Calculated properties

Calculations on a free-standing (101) slab of tetragonal (P42/nmc) HfO2 with 6 cation layers (indexed on a 3.6 × 3.6 × 5.2 Å cell, 1×2 cell, bare, doped with 2 Y for Hf and 1 O vacancy per 89 Å² cell, dopants in the second cation layer) with r²SCAN+rVV10 (remark: not checked against measurements; the doped film is only metastable) yield a dissolution energy of bixbyite Y2O3 with displaced host cations forming monoclinic HfO2 of -0.756 eV per Y and a doping-induced change in the vacuum level difference (dopant-side surface minus opposite surface) of -0.37 eV.